DFT results

When intermetallic MgAu₈Ga₂ in P1̄, #2 is calculated with r²SCAN, the electron occupation of the 5d subshell per gold atom is 9.7, the DOS-weighted average of E − EF over occupied Au 5d states is -4.75 eV, the electron occupation of the 4s subshell per gallium atom is 1.4, the DOS-weighted average of E − EF over occupied Ga 4s states is -7.01 eV, the electron occupation of the 4p subshell per gallium atom is 2.6 and the DOS-weighted average of E − EF over occupied Ga 4p states is -4.22 eV.
We ran r2SCAN+rVV10 on BaZnSn₂S₆ (barium zinc tin sulfide) in C2/c, #15 and found that its electron occupation of the 5p subshell per tin atom is 1.9, its electron occupation of the 3p subshell per sulfur atom is 4.8 and its occupied S 3p band center relative to the valence band maximum is -2.15 eV.
When KPO2F2 in Pnma is calculated with r²SCAN, the electron occupation of the 2p subshell per fluorine atom is 5.5 and the occupied F 2p band center relative to the valence band maximum is -4.98 eV.
When CoPtSi4 in R-3m is calculated with r²SCAN, the electron occupation of the 3d subshell per cobalt atom is 8.1, the DOS-weighted average of E − EF over occupied Co 3d states is -2.63 eV, the electron occupation of the 5d subshell per platinum atom is 8.9, the DOS-weighted average of E − EF over occupied Pt 5d states is -5.35 eV, the electron occupation of the 3p subshell per silicon atom is 2.7 and the DOS-weighted average of E − EF over occupied Si 3p states is -4.89 eV.
We ran r²SCAN on Ti₂Ni₉As (titanium nickel arsenide) in P4/mmm, #123 and found that its electron occupation of the 4p subshell per arsenic atom is 3.8 and its DOS-weighted average of E − EF over occupied As 4p states is -5.79 eV.
We ran r2SCAN+rVV10 on Y₃SbAs₂ in Immm, #71 and found that its electron occupation of the 4d subshell per yttrium atom is 1.9, its electron occupation of the 5s subshell per antimony atom is 1.5, its DOS-weighted average of E − EF over occupied Sb 5s states is -9.10 eV, its electron occupation of the 5p subshell per antimony atom is 3.9, its DOS-weighted average of E − EF over occupied Sb 5p states is -2.15 eV and its electron occupation of the 4s subshell per arsenic atom is 1.5.
When C₂H₈I₃NSn in Pna2₁, #33 is calculated with r2SCAN+rVV10, the electron occupation of the 5p subshell per tin atom is 1.5, the occupied Sn 5p band center relative to the valence band maximum is -2.77 eV, the electron occupation of the 2p subshell per carbon atom is 3.1, the occupied C 2p band center relative to the valence band maximum is -6.28 eV, the electron occupation of the 5p subshell per iodine atom is 5.4 and the occupied I 5p band center relative to the valence band maximum is -1.87 eV.
When Na2Ca2NpO6 in C2/m is calculated with r2SCAN+U, the electron occupation of the 6d subshell per neptunium atom is 1.7, the occupied Np 6d band center relative to the valence band maximum is -2.83 eV, the electron occupation of the 5f subshell per neptunium atom is 3.6, the occupied Np 5f band center relative to the valence band maximum is -1.09 eV, the electron occupation of the 2p subshell per oxygen atom is 4.9 and the occupied O 2p band center relative to the valence band maximum is -1.64 eV.
When intermetallic YCoIn₄ in Cmcm, #63 is calculated with r²SCAN, the electron occupation of the 4d subshell per yttrium atom is 2.1, the DOS-weighted average of E − EF over occupied Y 4d states is -2.23 eV, the electron occupation of the 3d subshell per cobalt atom is 8.0, the DOS-weighted average of E − EF over occupied Co 3d states is -1.54 eV, the electron occupation of the 5s subshell per indium atom is 1.1 and the DOS-weighted average of E − EF over occupied In 5s states is -5.77 eV.
When AgHg(SO₄)₂ in C2/m, #12 is calculated with r²SCAN, the electron occupation of the 2p subshell per oxygen atom is 4.9 and the occupied O 2p band center relative to the valence band maximum is -3.54 eV.
When La₄FeSi (lanthanum iron silicide) in P1̄, #2 is calculated with r²SCAN, the electron occupation of the 3p subshell per silicon atom is 2.9 and the DOS-weighted average of E − EF over occupied Si 3p states is -1.79 eV.
When intermetallic Mn₅Rh₆Ga in Immm, #71 is calculated with r²SCAN, the electron occupation of the 4p subshell per gallium atom is 2.4 and the DOS-weighted average of E − EF over occupied Ga 4p states is -3.77 eV.
When MnOF in Pm, #6 is calculated with r2SCAN+U, the electron occupation of the 3d subshell per manganese atom is 4.9, the DOS-weighted average of E − EF over occupied Mn 3d states is -4.17 eV, the electron occupation of the 2p subshell per oxygen atom is 5.0, the DOS-weighted average of E − EF over occupied O 2p states is -3.82 eV, the electron occupation of the 2p subshell per fluorine atom is 5.7 and the DOS-weighted average of E − EF over occupied F 2p states is -5.61 eV.
We ran r²SCAN on intermetallic ScTi₂Sn in Cmcm, #63 and found that its electron occupation of the 5p subshell per tin atom is 3.5 and its DOS-weighted average of E − EF over occupied Sn 5p states is -2.41 eV.
When intermetallic YbPtIn₄ in Cmcm, #63 is calculated with r²SCAN, the electron occupation of the 5d subshell per ytterbium atom is 1.8, the DOS-weighted average of E − EF over occupied Yb 5d states is -3.34 eV, the electron occupation of the 4f subshell per ytterbium atom is 13.8, the DOS-weighted average of E − EF over occupied Yb 4f states is -0.33 eV, the electron occupation of the 5d subshell per platinum atom is 9.0 and the DOS-weighted average of E − EF over occupied Pt 5d states is -3.62 eV.
When intermetallic NaPb in I4₁/acd, #142 is calculated with r²SCAN, the electron occupation of the 6s subshell per lead atom is 1.8, the occupied Pb 6s band center relative to the valence band maximum is -8.33 eV, the electron occupation of the 6p subshell per lead atom is 2.8 and the occupied Pb 6p band center relative to the valence band maximum is -1.87 eV.
When TiRuRhPt in Pmmm is calculated with r²SCAN, the electron occupation of the 5d subshell per platinum atom is 8.8 and the DOS-weighted average of E − EF over occupied Pt 5d states is -4.09 eV.
We ran r²SCAN on KBaAsO₄ in Pnma, #62 and found that its electron occupation of the 3p subshell per potassium atom is 6.0, its occupied K 3p band center relative to the valence band maximum is -11.58 eV, its electron occupation of the 5p subshell per barium atom is 5.9, its occupied Ba 5p band center relative to the valence band maximum is -9.95 eV, its electron occupation of the 4s subshell per arsenic atom is 0.5 and its occupied As 4s band center relative to the valence band maximum is -7.14 eV.
We ran r²SCAN on intermetallic Y₅Ni₂Cu in I4/mcm, #140 and found that its electron occupation of the 4d subshell per yttrium atom is 2.1, its DOS-weighted average of E − EF over occupied Y 4d states is -1.65 eV, its electron occupation of the 3d subshell per nickel atom is 8.9, its DOS-weighted average of E − EF over occupied Ni 3d states is -2.05 eV, its electron occupation of the 3d subshell per copper atom is 9.7 and its DOS-weighted average of E − EF over occupied Cu 3d states is -2.97 eV.
When YZrB4 in Immm is calculated with r²SCAN, the electron occupation of the 4d subshell per yttrium atom is 2.1, the DOS-weighted average of E − EF over occupied Y 4d states is -3.13 eV, the electron occupation of the 4d subshell per zirconium atom is 2.8, the DOS-weighted average of E − EF over occupied Zr 4d states is -2.48 eV, the electron occupation of the 2p subshell per boron atom is 2.5 and the DOS-weighted average of E − EF over occupied B 2p states is -3.42 eV.
We ran r2SCAN+rVV10 on C₁₃H₁₄ClN₃O₃Pt in P1̄, #2 and found that its electron occupation of the 2p subshell per carbon atom is 2.7, its occupied C 2p band center relative to the valence band maximum is -5.77 eV, its electron occupation of the 2p subshell per oxygen atom is 4.6, its occupied O 2p band center relative to the valence band maximum is -5.16 eV, its electron occupation of the 3p subshell per chlorine atom is 5.5 and its occupied Cl 3p band center relative to the valence band maximum is -3.15 eV.
We ran r²SCAN on intermetallic Zr₂Zn₁₆Ga in R3m, #160 and found that its electron occupation of the 4p subshell per gallium atom is 3.5 and its DOS-weighted average of E − EF over occupied Ga 4p states is -3.98 eV.
When SrCuSbOSe₂ in P2₁/m, #11 is calculated with r²SCAN, the electron occupation of the 3d subshell per copper atom is 9.8, the occupied Cu 3d band center relative to the valence band maximum is -1.73 eV, the electron occupation of the 5s subshell per antimony atom is 1.7, the occupied Sb 5s band center relative to the valence band maximum is -8.15 eV, the electron occupation of the 5p subshell per antimony atom is 1.9 and the occupied Sb 5p band center relative to the valence band maximum is -4.23 eV.
When CrTeS₄ in P2/m, #10 is calculated with r2SCAN+rVV10, the electron occupation of the 3d subshell per chromium atom is 4.7, the DOS-weighted average of E − EF over occupied Cr 3d states is -2.60 eV, the electron occupation of the 5s subshell per tellurium atom is 1.8, the DOS-weighted average of E − EF over occupied Te 5s states is -12.35 eV, the electron occupation of the 5p subshell per tellurium atom is 3.0 and the electron occupation of the 3p subshell per sulfur atom is 4.5.
When HfZr₂NiRh₂Al₃ in Amm2, #38 is calculated with r²SCAN, the electron occupation of the 4d subshell per rhodium atom is 8.3, the DOS-weighted average of E − EF over occupied Rh 4d states is -3.15 eV, the electron occupation of the 3p subshell per aluminum atom is 2.4 and the DOS-weighted average of E − EF over occupied Al 3p states is -3.01 eV.
We ran r2SCAN+rVV10 on C13H18BF4NO2 in P21 and found that its electron occupation of the 2p subshell per carbon atom is 2.8, its occupied C 2p band center relative to the valence band maximum is -4.23 eV, its electron occupation of the 1s subshell per hydrogen atom is 0.6, its occupied H 1s band center relative to the valence band maximum is -5.10 eV, its electron occupation of the 2p subshell per boron atom is 0.8 and its occupied B 2p band center relative to the valence band maximum is -6.61 eV.
When Na3BiCl6 in R-3 is calculated with r2SCAN+rVV10, the electron occupation of the 6s subshell per bismuth atom is 2.0, the occupied Bi 6s band center relative to the valence band maximum is -8.64 eV, the electron occupation of the 6p subshell per bismuth atom is 1.8, the electron occupation of the 3p subshell per chlorine atom is 5.6 and the occupied Cl 3p band center relative to the valence band maximum is -1.46 eV.
We ran r2SCAN+rVV10 on TlAuPSe₂S in C2/m, #12 and found that its electron occupation of the 6s subshell per thallium atom is 2.0, its occupied Tl 6s band center relative to the valence band maximum is -4.41 eV, its electron occupation of the 6p subshell per thallium atom is 1.0, its electron occupation of the 5d subshell per gold atom is 9.6, its occupied Au 5d band center relative to the valence band maximum is -3.40 eV and its electron occupation of the 3p subshell per phosphorus atom is 3.0.
When Eu₅Cd₂Sb₅F in Cmcm, #63 is calculated with r2SCAN+rVV10, the electron occupation of the 5d subshell per europium atom is 1.5, the DOS-weighted average of E − EF over occupied Eu 5d states is -3.59 eV, the electron occupation of the 4f subshell per europium atom is 6.9, the DOS-weighted average of E − EF over occupied Eu 4f states is -0.33 eV, the electron occupation of the 4d subshell per cadmium atom is 9.9 and the DOS-weighted average of E − EF over occupied Cd 4d states is -9.55 eV.
When K₂Na₂Eu₄Ta₂O₁₃ in C2/c, #15 is calculated with r²SCAN, the electron occupation of the 3p subshell per potassium atom is 6.0, the occupied K 3p band center relative to the valence band maximum is -13.09 eV, the electron occupation of the 5d subshell per europium atom is 1.2, the occupied Eu 5d band center relative to the valence band maximum is -2.87 eV, the electron occupation of the 4f subshell per europium atom is 6.2 and the occupied Eu 4f band center relative to the valence band maximum is -0.96 eV.
When Ga4Al3 in C2/m is calculated with r²SCAN, the electron occupation of the 4s subshell per gallium atom is 1.2, the DOS-weighted average of E − EF over occupied Ga 4s states is -5.54 eV, the electron occupation of the 4p subshell per gallium atom is 1.9, the DOS-weighted average of E − EF over occupied Ga 4p states is -4.17 eV, the electron occupation of the 3p subshell per aluminum atom is 1.9 and the DOS-weighted average of E − EF over occupied Al 3p states is -4.46 eV.
When Na₈CmO₆ in P1̄, #2 is calculated with r²SCAN, the Cm 6d orbital occupancy per atom is 1.5, the ε_6d − E_VBM (Cm, occupied states) is -2.63 eV, the Cm 5f orbital occupancy per atom is 6.9, the ε_5f − E_VBM (Cm, occupied states) is -1.83 eV, the electron occupation of the 2p subshell per oxygen atom is 5.2 and the occupied O 2p band center relative to the valence band maximum is -1.79 eV.